Simulation summary

We ran r²SCAN+rVV10 on melt-quenched amorphous Ti–Nb–Ta–O (15.7 at.% Ti, 9.9 at.% Nb, 5.2 at.% Ta and 69.2 at.% O) (remark: a learned potential made the glass) and found that its electronic dielectric constant ε<sub>el</sub> is 5.07 and its relative permittivity ε<sub>r</sub> (static) is 28.4.